Computed values

formula	space group	theory	modulus of rigidity (G) [GPa]	Young's modulus [GPa]
Nb3Cu2Tl2	P4/mmm	DFT-r2SCAN	26	71
KCaBiF6	Cmcm	DFT-r2SCAN	31	81